Calculated properties

formula, space group, system, functional, D(E) averaged from about 0.4 eV below to about 0.4 eV above EF [states/eV per atom]
trigonal La9Al3O2, P-3m1, "nitrogen substituting for oxygen (N(O)), 1 in 4", r²SCAN, 0.842